Sn5MgO6 in P4mm, #99 by PET-OMAD-S+D3(BJ) (machine-learned potential) → volume 15.9 Å³/atom
CaPbSn2O6 in I-42m, #121 by PBE+D3 → volume 13.6 Å³/atom